| Crystal | Space group | Theory | Result |
|---|---|---|---|
| NiSe3O9 | Cc | r²SCAN+U | elastic constant (C44) 20.6 GPa; elastic constant (C55) 27.9 GPa; elastic constant (C66) 22.0 GPa; elastic constant (C15) -1.0 GPa; elastic constant (C25) 4.6 GPa; elastic constant (C35) 7.7 GPa |
| AlBaSbS4 | P21/m | r²SCAN+rVV10 | electron mass (along b) 0.63 m_e; electron mass (at 2° from [101]) 1.0 m_e; electron mass (at 9° from [10−1]) 9.3 m_e |
| calcium tin selenide CaSn4Se6 | P1 | r²SCAN+rVV10 shifted to the HSE06 gap | refractive index at long wavelengths 3.64; electronic permittivity 13.3; refractive index at 589 nm 3.53; birefringence at long wavelengths 0.368; birefringence at 589 nm 0.992; onset of direct absorption at 1 per μm 1.23 eV |
| PbFePuO5 | C2/c | r²SCAN+U | energy above hull 133 meV/atom; density 7.83 g/cm³ |
| W-Mo-Cr compound W5Mo4Cr | P4/mmm | DFT (r2SCAN) | volume 15.4 Å³/atom |
| La-Pd-Zn-In compound La3Pd2ZnIn3 | P-62m | DFT (r2SCAN) | mean Bader charge (La) 1.42 e; mean Bader charge (Pd) -1.28 e; mean Bader charge (Zn) -0.53 e; mean Bader charge (In) -0.39 e |
| Pb6O10BN | Pmmn | r²SCAN+rVV10 | energy above hull 0.0 meV/atom; cohesive energy 4.58 eV/atom; density 7.84 g/cm³; formation energy with spin-orbit coupling -1.261 eV/atom |
| LaYAgZn | P4mm | DFT (r2SCAN) | interband ε2 (3 eV) 8.5; interband ε2 (5 eV) 5.7 |
| Sc-Ga-Al compound ScGa3Al2 | Cmmm | DFT (r2SCAN) | electrons per atom (filled shells, Sc 3d) 2.1; band centre from the Fermi level (filled shells, Sc 3d) -2.31 eV; electrons per atom (filled shells, Ga 4s) 1.1; band centre from the Fermi level (filled shells, Ga 4s) -6.28 eV; electrons per atom (filled shells, Ga 4p) 2.1; band centre from the Fermi level (filled shells, Ga 4p) -4.04 eV |
| I2O5 | P21/c | DFT (r2SCAN) | electrons per atom (filled shells, I 5p) 2.2; band centre from the valence band top (filled shells, I 5p) -4.96 eV; electrons per atom (filled shells, O 2p) 4.9; band centre from the valence band top (filled shells, O 2p) -2.17 eV |
| Zr7As2P2 | Imm2 | DFT (r2SCAN) | states at the Fermi level 0.47 per eV per atom |
| Sr6Sn2Ge | P-62m | DFT (r2SCAN) | sunlight absorbed by an opaque piece 55 %; daylight through a 10 nm film 27 %; width of hyperbolic range 0.00 eV; mean interband ε2 from 800 to 2500 nm 6.0 |